First-principles data

matlockite (PbFCl) (space group P4/nmm), (100) surface, d_slab = 8.1 Å by DFT-PBEsol -> mean distance to the closest neighbouring atom 2.509 angstrom, distance between the top and bottom atomic planes of the slab 6.234 angstrom, shortest interatomic distance 2.272 angstrom
Co2NiSi6 (space group Immm), (100) surface, 7.6 Å film by DFT-PBE -> mean distance to the closest neighbouring atom 2.320 angstrom, distance between the top and bottom atomic planes of the slab 5.859 angstrom, shortest interatomic distance 2.289 angstrom
half-Heusler ScAuSn, (110) surface, d_slab = 4.5 Å by DFT-PBEsol -> mean distance to the closest neighbouring atom 2.687 angstrom, distance between the top and bottom atomic planes of the slab 2.499 angstrom, shortest interatomic distance 2.614 angstrom
CaGa2 (space group P63/mmc), (11-20) surface, 6.8 Å film by DFT-PBE -> mean distance to the closest neighbouring atom 2.835 angstrom, distance between the top and bottom atomic planes of the slab 4.801 angstrom, shortest interatomic distance 2.641 angstrom
LiC6 (space group P6/mmm), (10-10) surface, 11.2 Å film by DFT-PBEsol -> mean distance to the closest neighbouring atom 1.510 angstrom, distance between the top and bottom atomic planes of the slab 9.821 angstrom, shortest interatomic distance 1.294 angstrom
intermetallic AuGa2, (111) film, roughly 7 Å in thickness, outermost Ga sites occupied by Ge by DFT-PBE -> mean distance to the closest neighbouring atom 2.655 angstrom, vertical distance between the top and bottom atoms 5.264 angstrom, nearest-neighbour distance from a substitution site to the rest of the slab 2.688 angstrom
B2NP (space group P3m1), (11-20) surface, d_slab = 7.2 Å by DFT-PBEsol -> mean distance to the closest neighbouring atom 1.622 angstrom, distance between the top and bottom atomic planes of the slab 6.519 angstrom, shortest interatomic distance 1.441 angstrom
intermetallic Li4Ag2InBi (space group R3m), (11-20) surface, d_slab = 4.6 Å by DFT-PBEsol -> mean distance to the closest neighbouring atom 2.723 angstrom, distance between the top and bottom atomic planes of the slab 2.799 angstrom, shortest interatomic distance 2.684 angstrom
tetradymite-type Bi2SeTe2 (space group R-3m), sheet, layer count 2 by r2SCAN+D3(BJ) -> mean distance to the closest neighbouring atom 3.051 angstrom, vertical distance between the top and bottom atoms 17.54 angstrom, average layer-to-layer distance 10.32 angstrom
intermetallic Fe2CoNi (space group P4/mmm), (110) surface, d_slab = 6.1 Å by DFT-PBEsol -> mean distance to the closest neighbouring atom 2.377 angstrom, distance between the top and bottom atomic planes of the slab 4.136 angstrom, shortest interatomic distance 2.323 angstrom
nickel indium antimonide Ni2InSb (space group Pmn2_1), (100) surface, d_slab = 7.6 Å by DFT-PBEsol -> mean distance to the closest neighbouring atom 2.526 angstrom, distance between the top and bottom atomic planes of the slab 6.122 angstrom, shortest interatomic distance 2.512 angstrom
intermetallic NiCuAl (space group Imm2), (100) surface, d_slab = 5.5 Å by DFT-PBE -> mean distance to the closest neighbouring atom 2.441 angstrom, distance between the top and bottom atomic planes of the slab 4.068 angstrom, shortest interatomic distance 2.406 angstrom
half-Heusler TiPtGe (space group F-43m), (110) surface, d_slab = 10.6 Å by DFT-PBE -> mean distance to the closest neighbouring atom 2.541 angstrom, distance between the top and bottom atomic planes of the slab 8.592 angstrom, shortest interatomic distance 2.503 angstrom
Al4As3Sb (space group Cm), (010) surface, d_slab = 8.2 Å by DFT-r2SCAN -> mean distance to the closest neighbouring atom 2.459 angstrom, distance between the top and bottom atomic planes of the slab 7.108 angstrom, shortest interatomic distance 2.416 angstrom
indium gallium sulfide InGaS2 (space group P3m1), sheet, layer count 3 by PBE+D3(BJ) -> mean distance to the closest neighbouring atom 2.443 angstrom, vertical distance between the top and bottom atoms 20.73 angstrom, average layer-to-layer distance 7.892 angstrom
tetragonal HfO2, (100) surface, d_slab = 5.4 Å by DFT-PBE -> mean distance to the closest neighbouring atom 2.066 angstrom, distance between the top and bottom atomic planes of the slab 3.912 angstrom, shortest interatomic distance 2.042 angstrom
scandium aluminum nitride Sc2AlN3 (space group I4/mmm), (001) surface, d_slab = 19.6 Å by DFT-PBE -> mean distance to the closest neighbouring atom 2.084 angstrom, distance between the top and bottom atomic planes of the slab 17.22 angstrom, shortest interatomic distance 2.039 angstrom
magnesium cadmium selenide MgCdSe2 (space group P3m1), (11-20) surface, d_slab = 8.5 Å by DFT-PBEsol -> mean distance to the closest neighbouring atom 2.548 angstrom, distance between the top and bottom atomic planes of the slab 6.907 angstrom, shortest interatomic distance 2.489 angstrom
PrScAgZn (space group P4mm), (110) surface, 4.7 Å film by DFT-PBEsol -> mean distance to the closest neighbouring atom 2.765 angstrom, distance between the top and bottom atomic planes of the slab 2.407 angstrom, shortest interatomic distance 2.695 angstrom
scandium indium aluminum nitride ScIn2Al3N6 (space group P31m), (10-10) surface, d_slab = 9.8 Å by DFT-PBEsol -> mean distance to the closest neighbouring atom 1.915 angstrom, distance between the top and bottom atomic planes of the slab 8.469 angstrom, shortest interatomic distance 1.805 angstrom
SnSi2CGe2 (space group P3m1), (11-20) surface, d_slab = 3.8 Å by DFT (LDA) -> mean distance to the closest neighbouring atom 2.106 angstrom, distance between the top and bottom atomic planes of the slab 2.711 angstrom, shortest interatomic distance 1.777 angstrom
zirconium titanium niobium nitride ZrTiNbN3 (space group Imm2), (010) surface, d_slab = 8.8 Å by DFT-PBEsol -> mean distance to the closest neighbouring atom 2.121 angstrom, distance between the top and bottom atomic planes of the slab 6.748 angstrom, shortest interatomic distance 2.061 angstrom
Cd2SSe (space group P3m1), (11-20) surface, d_slab = 6.3 Å by DFT-PBEsol -> mean distance to the closest neighbouring atom 2.500 angstrom, distance between the top and bottom atomic planes of the slab 4.654 angstrom, shortest interatomic distance 2.440 angstrom
gallium nitride GaN, (10-10) surface, d_slab = 13.9 Å by DFT-PBE -> mean distance to the closest neighbouring atom 1.923 angstrom, distance between the top and bottom atomic planes of the slab 12.06 angstrom, shortest interatomic distance 1.829 angstrom